Within LAK on r2SCAN geometries, a Ga atom (bonded to 4 O at 1.84 to 1.89 Å) (the higher in coupling of 2 such) in amorphous-phase Ga$_2$O$_3$ (undefected host, quenched structure no. 7) (remark: such values missed their lab check; a learned potential made the glass) is found to have a ⁷¹Ga quadrupole coupling constant (C_Q) of 19.7 MHz.

Within PBE0-D3(BJ)/SMD//B3LYP-D4, the aqueous cleavage of the Hf-O bond of Hf(OH)3-OHf(OH)3 (a cluster model of HfO2) by H2O2 (keeping its O-O bond) (3 further explicit waters, etchant at 1 mol/L, a path on which the metal first binds the new group) (remark: this method missed its lab check; in ωB97M-V/SMD it lies below a neighboring minimum, so is no barrier from that side; includes the metal's uptake of water; the metal may hold too few waters; forms with a further bridge, which can be much lower, were left out) is found to have a ΔG of TS2 vs. separated reactants (H transfer, 25 °C) of -79.8 kJ mol⁻¹ and a Gibbs free energy of TS3 (H transfer) relative to the separated reactants at 25 °C of -96.0 kJ mol⁻¹.

Within PBEsol ΔSCF on r2SCAN geometries, Ti on Hf's site next to interstitial N in monoclinic HfO2 in P21/c (charge +1, atom: N with 2 O at 1.44 to 1.48 Å, 1 Ti at 2.01 Å and 2 Hf at 2.64 to 2.94 Å, part of the defect) (remark: such values missed their lab check) is found to have a N 1s core-level binding energy shift relative to substitutional N on the O site in charge state -1 of 5.44 eV.

Within HSE06, the N_O defect in a-Ga-Zn-O (Ga/Zn = 5/1) (3-fold O site, pre-defect distances 1.81/1.92 Å to Ga and 2.02 Å to Zn) (remark: a learned potential made the glass; not checked against measurements, and a related check on crystals missed; one site in one model) is found to have a (-/+) defect level above the top of the valence band of 1.88 eV.

Al on Si's site next to interstitial Cr in diamond cubic Si in Fd-3m (net spin 4 μB at charge +1 and 5 μB at charge 0) was studied in HISS (remark: this method missed its lab check), where its (0/+) defect level above the top of the valence band equals 0.40 eV and its (0/+) defect level below the bottom of the conduction band equals 1.02 eV.

Within B2GP-PLYP-D3(BJ)//ωB97X-D3(BJ), the gas-phase dissociation Co(C2Me2)(CO)2(NO) → Co(C2Me2)(CO)2 + NO (C2Me2: 2-butyne) (remark: not checked against measurements; spin-contaminated) is found to have a bond dissociation energy at 0 K of 0.57 eV.

Within ωB97M-V//ωB97X-D3(BJ), the gas-phase reaction Mo(MeCp)(CO)(NO) + Si(CH3)(OSiH3)3 → Mo(Si(OSiH3)3)(MeCp)(CH3)(CO)(NO) (second reactant: a molecular model of a methyl; surface modeled: a low-k organosilicate) is found to have an Eckart tunnelling factor κ at 100 °C for the highest TS of 1, an Eckart tunnelling factor κ at 200 °C for the highest TS of 1, an Eckart tunnelling factor κ at 300 °C for the highest TS of 1 and an Eckart tunnelling factor κ at 400 °C for the highest TS of 1.

the reaction Cu(hfac)(vtms)* → Cu(CF3C(O)CC(CF3)O)(vtms)* + H* on Al-terminated θ-CuAl2(001) precovered with 15.9 Al per nm² (1.83 nm² cell, hfac: hexafluoroacetylacetonate, vtms: vinyltrimethylsilane, SiC5H12) was studied in RPBE//rev-vdW-DF2 (remark: the surface itself rearranges; a bond is so stretched that an adsorbate may be little more than its pieces; an adsorbed state may be short-lived; it may split as it lands; the barrier may be far too high, as the path may not begin at the reactant's lowest pose), where its energy barrier for the surface reaction from the adsorbed initial state equals 1.81 eV.